Computed values

With HSE06+D3(BJ)//r2SCAN+rVV10, we obtain for a supported Mo_2 cluster on a single layer of MoTe₂ (unreacted with the surface) (remark: the same calculation in r2SCAN+rVV10 missed its lab check; the cluster lies on the sheet's other side; rests on an intact structure that is metastable against reacting with the surface) an energy of the heaped or upright form less the flat-lying form of -0.85 eV.

Calculations on a 3-atom zinc cluster supported on the bare (101̄0) surface of wurtzite ZnO (unreacted with the surface) with r2SCAN+rVV10 (remark: this method missed its lab check; the flat form isn't level) yield an energy of the heaped or upright form less the flat-lying form of 0.19 eV.